DFT results

| Formula | Functional | Remark | Thermochemical threshold E_th(0 K) [eV] |
|---|---|---|---|
| gas-phase dissociative ionization e⁻ + CuCp(OH2) → CuCp⁺ + H2O + 2 e⁻ | ωB97M-V//ωB97X-D3(BJ) | not checked against measurements | 8.35 |